DFT results

PBE predicts that MgAlInS4 [Imma] has a calculated band gap of 1.68 eV.